First-principles data

r²SCAN run on TaHfW2 (Fm-3m), with the lattice vectors of TaNbW2 finished: density of states within about 0.2 eV of the Fermi level = 1.016 states/eV per atom, mean Fermi velocity = 6.227 10⁵ m/s, shear modulus (Hill average) = 80.27 GPa, Young's modulus (Hill average) = 217.8 GPa, elastic constant C11 = 355.6 GPa, elastic constant C12 = 203.1 GPa
GGA-PBEsol run on RhPd4Zn5 (P4/mmm), +1% uniaxial deformation along [001] finished: density of states within about 0.2 eV of the Fermi level = 0.283 states/eV per atom, energy relative to the unstrained cell = 0.576 meV/atom, uniaxial stress, positive in tension = 1.309 GPa
GGA-PBEsol run on Y4BiSb3 (Cmmm) finished: density of states within about 0.2 eV of the Fermi level = 0.153 states/eV per atom
TM run on TaVMo (Imma), sheared by +3.6% between the [010] and [001] axes finished: density of states within about 0.2 eV of the Fermi level = 0.470 states/eV per atom
rVV10 run on PuRh2Si2 (I4/mmm), +2% biaxial strain in the (100) plane (remark: not the ground state) finished: density of states within about 0.2 eV of the Fermi level = 1.159 states/eV per atom, spin polarisation near the Fermi level = 61.67 %, largest spin moment on one atom = 5.038 μB
TPSS run on In3BN2P2 (P3m1), (0001) biaxial strain, ε = -1.2% finished: density of states within about 0.2 eV of the Fermi level = 0.104 states/eV per atom
MS-PBEl run on Ba3RuO5 (Immm) finished: density of states within about 0.2 eV of the Fermi level = 0.380 states/eV per atom, spin polarisation near the Fermi level = -26.60 %, largest spin moment on one atom = 0.808 μB
revTPSS run on BaAuSn3 (I4mm) finished: density of states within about 0.2 eV of the Fermi level = 0.279 states/eV per atom
GGA-PBEsol run on V3Fe4 (I4/mmm), +2% biaxial strain parallel to (001), zero out-of-plane strain (remark: doubtful) finished: density of states within about 0.2 eV of the Fermi level = 0.594 states/eV per atom, spin polarisation near the Fermi level = 0.39 %, largest spin moment on one atom = 2.119 μB, energy relative to the unstrained cell = 13.21 meV/atom, mean in-plane stress, positive in tension = 8.725 GPa
r²SCAN run on HfNi4S4 (I-42m), +1% biaxial strain parallel to (110), zero out-of-plane strain finished: density of states within about 0.2 eV of the Fermi level = 0.870 states/eV per atom, energy relative to the unstrained cell = 2.461 meV/atom, mean in-plane stress, positive in tension = 2.275 GPa
r2SCAN+SOC run on Ta8In (I4/mmm) finished: density of states within about 0.2 eV of the Fermi level = 0.952 states/eV per atom
r²SCAN run on ordered LuW0.5Mo0.5 (P4mm), (100) biaxial strain, ε = -1% finished: density of states within about 0.2 eV of the Fermi level = 0.703 states/eV per atom, mean Fermi velocity = 3.751 10⁵ m/s, energy relative to the unstrained cell = 3.072 meV/atom, mean in-plane stress, positive in tension = -2.119 GPa
r²SCAN run on HfZr2Ag (P4/mmm), (110) biaxial strain, ε = +2% finished: density of states within about 0.2 eV of the Fermi level = 0.802 states/eV per atom, mean Fermi velocity = 2.693 10⁵ m/s, energy relative to the unstrained cell = 6.466 meV/atom, mean in-plane stress, positive in tension = 2.456 GPa
HSE run on Ti3MoC4 (I4/mmm) finished: density of states within about 0.2 eV of the Fermi level = 0.229 states/eV per atom
r²SCAN run on Co5Al4 (I4/mmm), -4.5% biaxial strain parallel to (001), zero out-of-plane strain finished: density of states within about 0.2 eV of the Fermi level = 0.734 states/eV per atom, spin polarisation near the Fermi level = -46.04 %, largest spin moment on one atom = 1.068 μB
r²SCAN run on Ce3Ni2B2N3 (I4/mmm), +0.5% biaxial strain in the (001) plane finished: density of states within about 0.2 eV of the Fermi level = 0.994 states/eV per atom, energy relative to the unstrained cell = 0.806 meV/atom, mean in-plane stress, positive in tension = 1.693 GPa